First-principles data

When the Cr(110)/w-AlN(0001)/Cr(110) capacitor in short circuit (thickness 8 cation planes, bcc-Cr strained in plane to the ferroelectric, atomically sharp interfaces, monodomain) is calculated with r²SCAN+rVV10 (remark: the same calculation in HSE06 missed its lab check), the conduction-band offset from the electrode Fermi level (P away from the interface) is 2.15 eV, the electron barrier height for polarization directed toward the interface is 2.97 eV, the hole Schottky barrier height with polarization pointing away from the interface is 2.80 eV and the hole barrier height for polarization directed toward the interface is 1.98 eV.
We ran r²SCAN+rVV10 on a zero-bias junction of FE Hf0.5Zr0.5O2(001) (Pca2_1) with Hf-terminated HfN(111) on both sides (t_FE = 8 cation layers, ordered cations, B1-HfN strained to the FE lattice, abrupt monodomain model, P vs. cubic fluorite) (remark: the same calculation in HSE06 missed its lab check; the electrode is strained by up to 5.3%; the film became distorted at an interface) and found that its conduction-band offset from the electrode Fermi level (P away from the interface) is 0.86 eV, its electron barrier height for polarization directed toward the interface is 0.53 eV, its hole Schottky barrier height with polarization pointing away from the interface is 3.72 eV and its hole barrier height for polarization directed toward the interface is 4.05 eV.
We ran RPBE on r²SCAN+rVV10 geometries on a short-circuited VN(111)/ZrO2(111)/VN(111) capacitor with a ferroelectric Pca2_1 film and N-terminated electrodes (t_FE = 6 cation layers, B1-VN strained to the FE lattice, abrupt monodomain model, P vs. cubic fluorite) (remark: the same calculation in HSE06 missed its lab check; the electrode is strained by up to 6.5%; an electrode reconstructed) and found that its conduction-band offset from the electrode Fermi level (P away from the interface) is 0.94 eV, its electron barrier height for polarization directed toward the interface is 1.29 eV, its hole Schottky barrier height with polarization pointing away from the interface is 3.00 eV and its hole barrier height for polarization directed toward the interface is 2.65 eV.
When a shorted capacitor of tetragonal (P4mm) KNbO3 (001) between SrO-ended SrIrO3(001) electrodes (17 cation planes thick, ending in NbO2, cubic perovskite SrIrO3 strained to fit the film, abrupt single-domain model) is calculated with PBEsol with a finer k-mesh on r²SCAN+rVV10 geometries (remark: the same calculation in HSE06 missed its lab check; sensitive to the k-mesh; carriers spilled into the film in r2SCAN+rVV10, so barriers and fields reflect a pinned band edge, not the interface), the conduction-band offset from the electrode Fermi level (P away from the interface) is 0.08 eV, the electron barrier height for polarization directed toward the interface is -0.41 eV, the hole Schottky barrier height with polarization pointing away from the interface is 1.47 eV and the hole barrier height for polarization directed toward the interface is 1.95 eV.